Ca₃Hf₂ZrN₆ (space group C2/m, #12)
functional: r²SCAN
Hf 5d electron count per atom (filled states): 2.0
barycentre of the filled part of the Hf 5d band referenced to the valence band edge Ev: -2.90 eV
Zr 4d electron count per atom (filled states): 2.1
barycentre of the filled part of the Zr 4d band referenced to the valence band edge Ev: -2.90 eV
N 2p electron count per atom (filled states): 4.4
barycentre of the filled part of the N 2p band referenced to the valence band edge Ev: -2.26 eV

CsMnGa₂(PO₄)₃·2H₂O (space group C2/c, #15)
functional: r2SCAN+U
Ga 4p electron count per atom (filled states): 0.8
barycentre of the filled part of the Ga 4p band referenced to the valence band edge Ev: -6.29 eV
H 1s electron count per atom (filled states): 0.4
barycentre of the filled part of the H 1s band referenced to the valence band edge Ev: -7.98 eV
P 3p electron count per atom (filled states): 1.1
barycentre of the filled part of the P 3p band referenced to the valence band edge Ev: -6.16 eV

C20H28N2O10 (space group P-1)
functional: r2SCAN+rVV10
C 2p electron count per atom (filled states): 2.7
barycentre of the filled part of the C 2p band referenced to the valence band edge Ev: -4.86 eV
H 1s electron count per atom (filled states): 0.6
barycentre of the filled part of the H 1s band referenced to the valence band edge Ev: -6.08 eV
O 2p electron count per atom (filled states): 4.7
barycentre of the filled part of the O 2p band referenced to the valence band edge Ev: -4.10 eV

Y3PdIn3Si2 (space group P-62m)
functional: r²SCAN
In 5p electron count per atom (filled states): 2.2
occupied In 5p band center relative to the Fermi level: -3.58 eV
Si 3p electron count per atom (filled states): 3.0
occupied Si 3p band center relative to the Fermi level: -3.11 eV

KNaLaNbO₅ (space group P4/nmm, #129)
functional: r²SCAN
Nb 4d electron count per atom (filled states): 2.6
barycentre of the filled part of the Nb 4d band referenced to the valence band edge Ev: -3.07 eV
O 2p electron count per atom (filled states): 4.9
barycentre of the filled part of the O 2p band referenced to the valence band edge Ev: -1.68 eV

Sc₂ZrSb₃ (space group I4/mmm, #139)
functional: r2SCAN+rVV10
Sb 5p electron count per atom (filled states): 3.9
occupied Sb 5p band center relative to the Fermi level: -3.11 eV

LaSnO (space group P4/nmm, #129)
functional: r²SCAN
Sn 5p electron count per atom (filled states): 2.7
occupied Sn 5p band center relative to the Fermi level: -1.96 eV
O 2p electron count per atom (filled states): 4.7
occupied O 2p band center relative to the Fermi level: -4.30 eV

BaZnMn₂F₈ (space group P2/m, #10)
functional: r2SCAN+U
F 2p electron count per atom (filled states): 5.8
barycentre of the filled part of the F 2p band referenced to the valence band edge Ev: -3.83 eV

Y₁₂Ni₆Sb (space group Im3̄, #204)
functional: r²SCAN
Sb 5p electron count per atom (filled states): 4.0
occupied Sb 5p band center relative to the Fermi level: -3.10 eV

C₆H₆CdCl₂N₄ (space group P2₁/c, #14)
functional: r2SCAN+rVV10
H 1s electron count per atom (filled states): 0.6
barycentre of the filled part of the H 1s band referenced to the valence band edge Ev: -7.40 eV
Cl 3p electron count per atom (filled states): 5.7
barycentre of the filled part of the Cl 3p band referenced to the valence band edge Ev: -2.01 eV

Ba₃V₂S₈ (space group R3̄m, #166)
functional: r2SCAN+rVV10
Ba 5p electron count per atom (filled states): 6.0
barycentre of the filled part of the Ba 5p band referenced to the valence band edge Ev: -12.33 eV
V 3d electron count per atom (filled states): 3.7
barycentre of the filled part of the V 3d band referenced to the valence band edge Ev: -2.55 eV
S 3p electron count per atom (filled states): 4.8
barycentre of the filled part of the S 3p band referenced to the valence band edge Ev: -2.07 eV

Gd5Tc2O12 (space group C2/m)
functional: r²SCAN
Gd 5d electron count per atom (filled states): 1.2
barycentre of the filled part of the Gd 5d band referenced to the valence band edge Ev: -3.54 eV
Gd 4f electron count per atom (filled states): 7.1
barycentre of the filled part of the Gd 4f band referenced to the valence band edge Ev: -3.24 eV
Tc 4d electron count per atom (filled states): 4.7
barycentre of the filled part of the Tc 4d band referenced to the valence band edge Ev: -4.22 eV